[r2SCAN+U] Li2CrO3 in Fddd: bulk modulus K = 127 GPa
[r2SCAN] NiGa4Al5 (105) surface in P4/mmm, nonmagnetic calculation: work function = 4.22 eV
[r2SCAN] ZrRuOsSi (113) surface in P4/nmm: surface energy γ = 2.38 J m⁻²
[AMSET (on HSE06's bands)] zinc indium sulfide (ZnIn2S4) in R3m: μe in the photodiode = 194.8 cm2/V·s, mobility μp of holes in the photodiode material = 16.2 cm2/V·s
[r2SCAN+rVV10] LuTe in P-6m2: formation energy = -1.32 eV/atom
[Boltzmann equation in r2SCAN+U] Rb3MoO4 in P21/c, temperature: 300: mean fractional linewidth ⟨Γ/ω⟩ at T = 300 K from the r2SCAN+U phonon Boltzmann equation = 11.9 %
[r2SCAN+rVV10] W2Se3S in P63/mmc: bulk modulus K = 53 GPa
[r2SCAN, from the optical spectrum] alpha-ThSi2-type lanthanum disilicide in I41/amd: intraband plasma energy ħω_p = 4.97 eV
[HSE06] Ga7AlSb4As4 in Pm: calculated bandgap = 0.89 eV
[r2SCAN] SrCuAl3 in I4mm: cell volume per atom = 20.2 A^3/atom
[r2SCAN, from the elastic constants] magnesium germanium nitride (MgGeN2) in I-42d: longitudinal elastic wave velocity of the polycrystalline aggregate = 7.95 km/s, vt (polycrystal) = 4.44 km/s, θD from the elastic constants Cij = 637 K
[DD-r2SCANH] MgBeS2 in P41212: calculated bandgap = 5.94 eV
[HSE06] CuGa2AsS2 in I-4m2: HSE06 Fermi surface complexity factor for electrons = 0.9, smallest principal electron effective mass (HSE06) = 0.17 m_e, HSE06 electron effective mass along the heaviest direction = 0.19 m_e, smallest HSE06 direct gap between the first and second conduction bands near the band edge = 1.7 eV, assured HSE06 conduction-band complexity factor = 0.9, assured m*_DOS,e (HSE06) = 0.16 m_e
[PBEsol] Pt3AuInBi2Te in P3m1: bulk modulus K = 115 GPa
[Boltzmann equation in PET-MAD, on a structure that the potential relaxed and DFT didn't] Pb2Lu2O7 in Fd-3m, temperature: 300: ratio of coherences' conductivity κC to total lattice thermal conductivity at 300 K (Boltzmann equation, machine-learned force field) = 17.08 %, Γ_4ph/Γ_total of heat-carrying modes (300 K, BTE, ML potential) = 8.2 %, Λ50 at 300 K (phonon BTE, MLIP) = 26.9 nm, a-axis lattice thermal conductivity at 300 K (BTE, machine-learned potential) = 3.19 W/mK, MLIP-based phonon thermal conductivity in the b direction at 300 K from Boltzmann transport theory = 3.19 W/mK, phonon thermal conductivity along the c axis at 300 K from the BTE with an ML potential = 3.19 W/mK
[HSE06, on the structure from r2SCAN+rVV10] lead selenite (PbSeO3) in R3m: HSE06 electronic dielectric constant = 4.18